DFT results

According to DFT-r2SCAN, an O atom (bonded to 1 In and 3 Zn; 3.08 Å from the defect) at an O vacancy holding one H (charge +1; as H on metal; the missing O was bonded to 1 In and 2 Ga; nearest metals Ga at 1.8 Å, Ga at 2.0 Å, In at 2.5 Å, In at 3.2 Å and Zn at 3.2 Å) in non-crystalline InGaZnO4 formed by cooling at 270 kelvin per picosecond (remark: not checked against measurements; a learned potential made the glass; includes a lasting rearrangement of the glass; without the cell's charged background, about 0.2 eV higher per unit of positive charge; with the core hole its sign may differ) has an initial-state O 1s binding-energy shift (relative to its element's mean in the defect-free film) of 0.28 eV and an initial-state O 1s binding-energy shift (relative to the same atom without the defect) of 0.47 eV.

According to DFT-r2SCAN, an O atom (bonded to 3 In and 1 Ga; 2.48 Å from the defect) at interstitial H (charge -1; as a hydroxyl; nearest metals In at 2.5 Å, Ga at 2.5 Å, In at 2.6 Å, In at 2.6 Å and In at 2.9 Å) in amorphous In-Ga mixed oxide with a molar In-to-Ga ratio of 2:1 (remark: not checked against measurements; a learned potential made the glass; it may ionize in a larger cell; metals trap two of the electrons, and in HSE06 such forms are almost never as stable as charge +1; includes a lasting rearrangement of the glass; without the cell's charged background, about 0.2 eV higher per unit of positive charge; with the core hole its sign may differ) has an initial-state O 1s binding-energy shift (relative to its element's mean in the defect-free film) of 0.06 eV and an initial-state O 1s binding-energy shift (relative to the same atom without the defect) of -0.20 eV.

At the DFT-r2SCAN level, an O atom (bonded to 4 In; 3.68 Å from the defect) at an O vacancy holding one H (charge +1; as H on metal; the missing O was bonded to 3 In; nearest metals In at 2.0 Å, In at 2.0 Å, In at 2.2 Å, Ga at 3.5 Å and Zn at 3.7 Å) in amorphous phase of In-Ga-Zn-O with 3:1:2 cation stoichiometry (remark: not checked against measurements; a learned potential made the glass; without the cell's charged background, about 0.2 eV higher per unit of positive charge; with the core hole its sign may differ) shows an initial-state O 1s binding-energy shift (relative to its element's mean in the defect-free film) of 0.07 eV and an initial-state O 1s binding-energy shift (relative to the same atom without the defect) of 0.04 eV.

At the DFT-r2SCAN level, an O atom (bonded to 3 In and 1 Ga; 2.90 Å from the defect) at interstitial H (charge -1; as H on metal; nearest metals In at 1.9 Å, In at 2.0 Å, Zn at 2.5 Å, Ga at 2.7 Å and Zn at 3.1 Å) in amorphous phase of In-Ga-Zn-O with 2:2:1 cation stoichiometry (remark: not checked against measurements; a learned potential made the glass; usually not the lowest form at this charge; includes a lasting rearrangement of the glass; without the cell's charged background, about 0.2 eV higher per unit of positive charge; with the core hole its sign may differ) shows an initial-state O 1s binding-energy shift (relative to its element's mean in the defect-free film) of 0.15 eV and an initial-state O 1s binding-energy shift (relative to the same atom without the defect) of 0.32 eV.